First-principles data

r²SCAN predicts that the silicon–copper complex (Si_Zn–Cu_Zn) in ZnO (charge +1, C1 symmetry, local vibrational mode: the 4th highest of 6, mostly of atoms other than the defect's Si) (remark: its lab check passed, but had no case like this) has a vibrational frequency in the harmonic approximation of 774 cm-1 and a wavenumber ν̃ in the harmonic approximation (Si-30 replacing Si-28 on the defect's Si site) of 773 cm-1.
rev-vdW-DF2 gives the band of the symmetric N-H stretch of NH2 bonded to two Ir (2 modes per cell) at the reacting site after the step N2H4 → NH2* + NH2* (N2H4 dissociates at its N-N bond) on bare Ir(111) (1.0 nm² cell) (remark: such values missed their lab check in r2SCAN+rVV10; the product may have lower forms) a mean harmonic wavenumber weighted by IR intensity of 3297 cm-1.
r2SCAN+rVV10 predicts that the band of the C-C stretch of CH3 bonded to C (mixed with the rock of CH3 bonded to C; the higher in wavenumber of 2 such; 3 modes per cell) at the reacting site after the step O-H* + Hf(OiPr)4 → O-Hf(OiPr)3* + iPrOH on alpha-cristobalite SiO₂ (101) surface carrying 4.9 × 10¹⁴ single silanols/cm² (1.6 nm² cell) (remark: such values missed their lab check in r2SCAN+rVV10; the product may have lower forms) has a mean harmonic wavenumber weighted by IR intensity of 1154 cm-1 and a harmonic wavenumber with deuterium substituted for hydrogen of 914 cm-1.
HSE06 at r2SCAN's lattice predicts that the gallium–boron complex (Gaᵢ–B_Ga) in GaN (charge 0, Cs symmetry, local vibrational mode: the 3rd highest of 4, in a phonon gap) (remark: its lab check passed, but had no case like this) has a vibrational frequency in the harmonic approximation of 427 cm-1.
GGA-PBEsol gives the band of the symmetric C-H stretch of CH3 bonded to Si (the higher in wavenumber of 2 such; one mode per cell) at the reacting site after the step SiMe2(NMe2)2 → SiMe2(NMe2)* + NMe2* on pristine m-HfO₂(1̄11) surface (1.3 nm² cell) (remark: such values missed their lab check in r2SCAN+rVV10; the product may have lower forms) a vibrational frequency in the harmonic approximation of 2954 cm-1.
r2SCAN+rVV10 gives the band of the symmetric Ru-C stretch of CH3 bonded to three Ru (one mode per cell) at the reacting site after the step AlMe3 → AlMe2* + Me* on Ru(0001) with hcp-site O at one-quarter-monolayer coverage in a (2×2) arrangement (1.0 nm² cell) (remark: such values missed their lab check in r2SCAN+rVV10; the product may have lower forms) a vibrational frequency in the harmonic approximation of 369 cm-1 and a harmonic wavenumber with deuterium substituted for hydrogen of 348 cm-1.
GGA-PBEsol predicts that the band of the rock of CH3 bonded to Si (4 modes per cell) at the reacting site after the step O-H* + SiMe2(NMe2)2 → O-SiMe2(NMe2)* + HNMe2 on hydroxylated α-Al2O3(0001), with 15.3 bridging OH per nm² (1.4 nm² cell) (remark: such values missed their lab check in r2SCAN+rVV10; the product may have lower forms) has a mean harmonic wavenumber weighted by IR intensity of 769 cm-1.
GGA-PBEsol gives the band of the symmetric C-H stretch of CH3 bonded to Al (2 modes per cell) at the reacting site after the step O-H* + AlMe3 → O-AlMe2* + CH4 on amorphous InGaZnO₄ with 6.9 OH/nm² (1.2 nm² cell) (remark: such values missed their lab check in r2SCAN+rVV10; one small patch, and a learned potential made the glass; the product may have lower forms) a mean harmonic wavenumber weighted by IR intensity of 2914 cm-1.
GGA-PBEsol gives the band of the bend of NH bonded to N and two Rh (the higher in wavenumber of 2 such; one mode per cell) at the reacting site after the step N2H4 → NHNH2* + H* (N2H4 dissociates at a bond to H) on pristine Rh(111) slab (1.0 nm² cell) (remark: such values missed their lab check in r2SCAN+rVV10; the product may have lower forms) a vibrational frequency in the harmonic approximation of 1256 cm-1.
GGA-PBEsol predicts that the band of the symmetric N-H stretch of NH2 bonded to Hf and Si (one mode per cell) at the reacting site after the step N-Hf(NH2)(NMe2)2* + NH3 → N-Hf(NH2)2(NMe2)* + HNMe2 (earlier: Hf(NMe2)4 binds at N-H and loses NMe2 as HNMe2, then NH3 replaces the grafted group's NMe2 with NH2, releasing HNMe2) on β-Si₃N₄(0001) with 6.0 NH₂/nm² and 6.0 NH/nm² (1.5 nm² cell) (remark: such values missed their lab check in r2SCAN+rVV10; another conformer than in r2SCAN+rVV10; the product may have lower forms) has a vibrational frequency in the harmonic approximation of 3362 cm-1.
r2SCAN+rVV10 gives the band of the bend of CH bonded to three Si (mixed with the antisymmetric Si-C stretch of CH bonded to three Si; 4 modes per cell) at the reacting site before the step H* + H* → H2(g) (at two neighbouring atoms of a step's edge (C-H and C-H); with very narrow terraces) on hydrogen-terminated 4H-SiC(0001) surface with bilayer-high steps (2.6 nm² cell) a mean harmonic wavenumber weighted by IR intensity of 957 cm-1 and a harmonic wavenumber with deuterium substituted for hydrogen of 812 cm-1.
rev-vdW-DF2 predicts that the band of the up-and-down vibration of H bonded to three Mo (mixed with the in-plane vibration of H bonded to three Mo; one mode per cell) at the reacting site after the step NH3 → NH2* + H* (NH3 dissociates at a bond to H) on Mo(110), with half a layer of O in threefold hollows (2×1) (1.1 nm² cell) (remark: such values missed their lab check in r2SCAN+rVV10; the product may have lower forms) has a vibrational frequency in the harmonic approximation of 1308 cm-1.
r²SCAN predicts that the hydrogen–germanium complex (Hᵢ–Ge_La) in hexagonal La₂O₃ in #164 (charge +2, C1 symmetry, local vibrational mode: the highest of 3 found about its light atoms, mainly a stretch of O-H) (remark: rough, as the stretch pulls hard on its neighbours) has a vibrational frequency in the harmonic approximation of 3546 cm-1, an ω_harm (defect H → D) of 2581 cm-1 and a harmonic wavenumber after ¹⁶O → ¹⁸O isotopic substitution of one oxygen atom 0.97 Å from the defect's hydrogen of 3534 cm-1.
PBEsol at r2SCAN's lattice gives the oxygen–aluminum complex (Oᵢ–Al_Y) in cubic Y₂O₃ (charge -2, C1 symmetry, local vibrational mode: the 3rd highest of 5, mainly a stretch of O-Al) (remark: its lab check passed, but had no case like this) a vibrational frequency in the harmonic approximation of 674 cm-1.
rev-vdW-DF2 gives the band of the skeletal bend at N bonded to two C, Ge and Hf (mixed with the Ge-N stretch of N bonded to two C, Ge and Hf; skeletal bend at Hf bonded to two Ge and three N; one mode per cell) at the reacting site after the step Hf(NMe2)4 → Hf(NMe2)3* + NMe2* on bare Ge(100), with buckled dimers (p(2×2)) (1.3 nm² cell) (remark: the product may have lower forms) a vibrational frequency in the harmonic approximation of 433 cm-1.
PBEsol at r2SCAN's lattice predicts that N on P's site next to interstitial H in zinc-blende GaP in F-43m (charge -1, C2v symmetry, local vibrational mode: the 3rd highest of 6, a bend or wag of H across its bonds to Ga and Ga) (remark: the cell may be too small) has a vibrational wavenumber in the harmonic approximation using a cell with 64 sites and a single k point of 747 cm-1.